DFT-PBE predicts that the Sn_Al defect (site 5 of 5) in Ca2CuAl7 (Cmm2, No. 35) (1/21 substitution) has a density of electronic states g(E) within roughly 0.4 eV on either side of the Fermi level of 0.274 states/eV per atom. DFT-PBE gives an Ir2Ni(0001) slab (P-3m1, No. 164) (6.4 Å thick film) an E_surf of 2.01 J/m^2. DFT-PBE gives ordered In0.6Ga0.4As0.6Sb0.4 (R3m, No. 160) an atomic volume of 29.9 Å^3/atom. DFT-r2SCAN predicts that the (100) surface of WPtPd (Imm2) (4.1 Å film) has a density of electronic states g(E) within roughly 0.2 eV on either side of the Fermi level of 0.890 states/eV per atom. DFT-PBE predicts that Li3Mg2 (C2/m) has an a of 14.35 Å, a lattice parameter b of 4.803 Å, a unit-cell edge length c of 3.028 Å, a calculated density of 1.113 g cm⁻³, an average nearest-neighbor distance ⟨dNN⟩ of 2.938 Å and a β angle of the conventional unit cell of 97.06 deg. DFT-PBE predicts that the neutral Vac_Pb defect (next to 1 C) in Pb3C2Ge (P3m1, No. 156) (24-atom cell, chemical potentials of the pure elements) has a formation enthalpy of -0.38 eV. DFT-PBEsol gives a neutral O vacancy (site 3 of 4) in CdMg3O4 (Pm) (32-atom cell) an average outward displacement of the defect's nearest neighbors of -0.023 Å and a largest atomic shift in the host crystal of 0.489 Å. DFT-PBE gives the Bi_Mo defect in 2H-moly disulfide (P6_3/mmc, No. 194) ((0001)-oriented, in-plane biaxial strain of +1%, 1 of 8 sites doped) (remark: doubtful) a total magnetic moment per cell of 0.995 μ_B. DFT (LDA) gives hafnium germanate (P2_1/c, No. 14) a hole conductivity effective mass (directional harmonic mean) of 1.815 m_e. DFT-PBE predicts that a Nb2Cr2CN(110) slab (P4mm, No. 99) (6.4 Å thick film) (remark: doubtful: it includes the strain energy of another functional's geometry) has an E_surf of 1.88 J/m^2. DFT-PBE predicts that the (11-20) surface of Zn2SSe (R3m) (3.9 Å film) (remark: doubtful: it includes the strain energy of another functional's geometry) has an E_surf of 0.25 J/m^2. DFT-PBEsol predicts that Li3TlTe3 (Pm-3m, No. 221) has a compression modulus of 30 GPa.